cyclopentadienyl (Cp) adlayer on Ru(10-15), surface cell area 1.69 nm²; optB88-vdW//rev-vdW-DF2 (remark: not checked against measurements; a forced packing, past saturation); mean energy of formation per adsorbate from CH₄(g) and H₂(g) at 4.7 per nm²: 4.89 eV
Al/Sc-terminated Al₃Sc(111) with additional Al adatoms on top, surface cell area 1.16 nm²; r²SCAN+rVV10//rev-vdW-DF2 (remark: not checked against measurements; lies above a mixture of thinner and denser layers in rev-vdW-DF2); ΔE_f per adsorbate at 3.4 nm^-2 vs. Al(s), mean: 0.22 eV; ΔE_f per adsorbate at 5.2 nm^-2 vs. Al(s), mean: 0.13 eV; ΔE_f per adsorbate at 6.9 nm^-2 vs. Al(s), mean: 0.07 eV; ΔE_f per adsorbate at 8.6 nm^-2 vs. Al(s), mean: 0.01 eV; ΔE_f per adsorbate at 10.3 nm^-2 vs. Al(s), mean: 0.01 eV; ΔE_f per adsorbate at 12.1 nm^-2 vs. Al(s), mean: 0.00 eV
an adlayer of atomic N on Ni/Si-terminated NiSi(010) (axes b < a < c), 1.16 nm² cell; RPBE//rev-vdW-DF2 (remark: not checked against measurements; the surface itself rearranges; the program warned about an electronic state); E_f per adsorbate at 15.6 nm⁻² (average, referenced to N₂(g)): 0.19 eV
adlayer of MoCp on Si-terminated hexagonal MoSi2(10-11), surface cell area 1.78 nm²; optB88-vdW//rev-vdW-DF2 (remark: not checked against measurements; lies above a mixture of thinner and denser layers in rev-vdW-DF2); mean reaction energy per adsorbate for forming the adlayer from Mo(s), CH₄(g) and H₂(g), at 2.8 nm⁻²: 4.44 eV